Computed values

Crystal, Space group, System, Theory, Remark, Substitution energy [eV]
Ti2GaN, P63/mmc, "gold replacing gallium (AuGa), 1/8 substitution", DFT (r2SCAN), -, 0.40
InSeO3F, P21/m, "arsenic replacing oxygen (AsO) (2-fold site), 1/12 substitution", MACE-MPA-0 (machine-learned potential), -, 4.21
ZnCN2, C2, "zirconium replacing zinc (ZrZn), 1/8 substitution", hybrid DFT (HSE06), doubtful: it includes the strain energy of another functional's geometry, -0.36
Cd2ZnTe3, P1, "vanadium replacing zinc (site 2 of 2), 1/4 substitution", TM, doubtful: it includes the strain energy of another functional's geometry, 1.24
Y2SnN, P63/mmc, "carbon replacing nitrogen (CN), 1/8 substitution", MS0, doubtful: it includes the strain energy of another functional's geometry, 2.32
Ga4SnSb2Se, I-42m, "bismuth replacing antimony (BiSb), 1/10 substitution", N12, doubtful: it includes the strain energy of another functional's geometry, 0.47
Sr2ZnTeO6, C2/m, "chlorine replacing oxygen (ClO) (5-fold site), 1/24 substitution", r2SCAN+D3(BJ)-ATM, -, 3.43
Ag5Cu3, P4/mmm, "gold replacing silver (AuAg) (site 2 of 3), 1/20 substitution", hybrid DFT (HSE06), doubtful: it includes the strain energy of another functional's geometry, -0.31